RbK3N4F2 [#8], at 5 GPa by DFT (LDA) => density of states within about 0.2 eV of the Fermi level 0.368 states/eV per atom
CsInCl3 [#225] by SCAN+rVV10 => volume 32.4 Å³ per atom
Al2PAs [P-4m2], at 4 GPa by GLLB-SC => computed smallest direct gap 2.336 eV
BaAgBiSeS2 [#6] by MACE-MPA-0+D3(BJ) (machine-learned potential) => transverse speed of sound in a polycrystal 1.788 km/s, elastic Debye temperature 198.6 K
YInSi2O7 [#5] by PET-OMAD-S (machine-learned potential) => transverse speed of sound in a polycrystal 3.612 km/s, elastic Debye temperature 519.4 K
Ga2AlN3 [#186] by AM05 => volume 11.1 Å³ per atom
Ti3Mo2Ni [#123], on the lattice of Ti3Mo2Al by DFT-PBEsol => computed band gap 0.00 eV
GeSi7C2 [R3m] by SG4 => density of states within about 0.2 eV of the Fermi level 0.136 states/eV per atom